Simulation summary

the transition state of the gas-phase protolysis SiHCl(CH3)2 + HCl → SiHCl2CH3 + CH4, singlet path; ωB97X-D3(BJ); bond-forming H···C distance: 1.25 Å; MBO(H···C) for the bond being formed: 0.51
the product complex of the gas-phase protolysis Ni(EtCp)2 + CH3OH → Ni(CH3O)(EtCp) + EtCpH, triplet; EtCpH: 1-ethylcyclopentadiene; ωB97X-D3(BJ); H-C bond distance (bond that forms during the reaction): 1.10 Å; Mayer bond order of the new H–C bond made by the reaction: 0.91
gas-phase reaction SiHI₂CH₃ + HI → SiHI₃ + CH₄; ωB97X-D3(BJ); interatomic distance R(H-C) of the newly created bond in the second product: 1.10 Å; MBO(H–C) for the new bond in the second product: 1.00
transition state of the gas-phase protolysis Rh(C2H4)2Cp + PH3 → Rh(C2H4)2(PH2) + CpH, reaction path with spin multiplicity 1; ωB97X-D3(BJ); bond-forming H···C distance: 1.34 Å; MBO(H···C) for the bond being formed: 0.49
the transition state of the gas-phase protolysis Al(C2H5)3 + PH3 → Al(C2H5)2(PH2) + C2H6, singlet path; ωB97X-D3(BJ); bond-forming H···C distance: 1.56 Å; MBO(H···C) for the bond being formed: 0.25
CpRh(C4H6) + CH₃OH gas-phase protolysis to Rh(CH₂CHCHCH₂)(CH₃O) + CpH; ωB97X-D3(BJ); interatomic distance R(H-C) of the newly created bond in the second product: 1.11 Å; MBO(H–C) for the new bond in the second product: 0.92
pre-reaction complex of the gas-phase protolysis Sn(CH₃)₂(OH)₂ + H₂O → Sn(CH₃)(OH)₃ + CH₄, singlet spin state; ωB97X-D3(BJ); H-C bond distance (bond that forms during the reaction): 3.47 Å; Mayer bond order of the new H–C bond made by the reaction: 0.00
transition state of the gas-phase reaction CoCp2 + C6H5OH → Co(OC6H5)Cp + CpH, quartet path; second reactant: a molecular model of a phenolic hydroxyl; surface modeled: an oxidised carbon mask, or a resist; ωB97X-D3(BJ); bond-forming H···C distance: 1.32 Å; MBO(H···C) for the bond being formed: 0.54
transition state of the gas-phase protolysis Ti(CH3)2Cp2 + HCl → Ti(CH3)Cp2Cl + CH4, reaction path with spin multiplicity 1; ωB97X-D3(BJ); bond-forming H···C distance: 1.43 Å; MBO(H···C) for the bond being formed: 0.33
transition state of the gas-phase protolysis Hf(N(CH3)2)3Cp + HCOOH → Hf(N(CH3)2)3(HCOO) + CpH, reaction path with spin multiplicity 1; ωB97X-D3(BJ); bond-forming H···C distance: 1.37 Å; MBO(H···C) for the bond being formed: 0.47
protolysis of cyclopentadienyl(nitrosyl)nickel by HCl in the gas phase, giving NiCl(NO) and cyclopentadiene; ωB97X-D3(BJ); interatomic distance R(H-C) of the newly created bond in the second product: 1.11 Å; MBO(H–C) for the new bond in the second product: 0.92
transition state of the gas-phase protolysis Pt(CH3)3Cp + HBr → Pt(CH3)2CpBr + CH4, step 2 of 2 on the singlet surface; ωB97X-D3(BJ); H-C bond distance (bond that forms during the reaction): 1.15 Å; Mayer bond order of the new H–C bond made by the reaction: 0.74
gas-phase reaction CpIn + HCl → InCl + C5H6; ωB97X-D3(BJ); interatomic distance R(H-C) of the newly created bond in the second product: 1.11 Å; MBO(H–C) for the new bond in the second product: 0.92
an intermediate of the gas-phase protolysis Ru(CH3)Cp(CO)2 + CH3CH2OH → Ru(CH3CH2O)Cp(CO)2 + CH4, singlet, in which the incoming O or N is bound to a CO's carbon, off the path; ωB97X-D3(BJ); H-C bond distance (bond that forms during the reaction): 1.14 Å; Mayer bond order of the new H–C bond made by the reaction: 0.82
reactant complex of the gas-phase protolysis Rh(C2H4)2Cp + CH3C(O)OH → Rh(CH3C(O)O)(C2H4)2 + CpH, singlet spin state; ωB97X-D3(BJ); H-C bond distance (bond that forms during the reaction): 2.69 Å; Mayer bond order of the new H–C bond made by the reaction: 0.00
transition state of the gas-phase protolysis Ni(CH2CHCH2)Cp + H2O2 → Ni(OOH)Cp + CH3CHCH2, reaction path with spin multiplicity 1; ωB97X-D3(BJ); bond-forming H···C distance: 1.41 Å; MBO(H···C) for the bond being formed: 0.51